Computed values

Crystal, Space group, Case, Method, Remark, Result
PdAuAg2, Pmm2, "-3% biaxial strain in the (001) plane, other dimensions held", GGA-PBE, "doubtful: the k-mesh, or the interpolation on it, may be too coarse", DOS near EF (about ±0.2 eV) 0.286 states/eV per atom; average vF 9.683 10⁵ m/s
TiN, "P63/mmc, No. 194", -2% strain applied along the [11-20] axis, GGA-PBEsol, -, DOS near EF (about ±0.2 eV) 0.577 states/eV per atom; elastic strain energy 5.758 meV/atom; uniaxial stress σ (positive in tension) -9.359 GPa
AgCuCoSn, "F-43m, No. 216", at 7.5 gigapascals, WC, -, DOS near EF (about ±0.2 eV) 0.690 states/eV per atom; average vF 4.805 10⁵ m/s; spin polarization near the Fermi level -9.16 %
Fe3Au, Pm-3m, -, LDA, -, DOS near EF (about ±0.2 eV) 1.067 states/eV per atom; spin polarization near the Fermi level -30.42 %; shear modulus (VRH average) 84.12 GPa; VRH-averaged elastic modulus E 216.4 GPa; elastic stiffness coefficient c11 225.9 GPa; elastic stiffness coefficient c12 140.5 GPa
rock-salt TaC, "Fm-3m, No. 225", at 3 gigapascals, PW91, -, DOS near EF (about ±0.2 eV) 0.313 states/eV per atom; average vF 9.626 10⁵ m/s
AlSb, "P63/mmc, No. 194", -, GGA-PBE, -, DOS near EF (about ±0.2 eV) 0.388 states/eV per atom; average vF 8.374 10⁵ m/s; ΔE relative to the WZ phase 200.3 meV/atom
Ru2IrNi, P2/m, at 5 GPa, LDA, -, DOS near EF (about ±0.2 eV) 1.164 states/eV per atom; average vF 4.043 10⁵ m/s
NiAsTe, "Immm, No. 71", -, LAK, -, DOS near EF (about ±0.2 eV) 0.549 states/eV per atom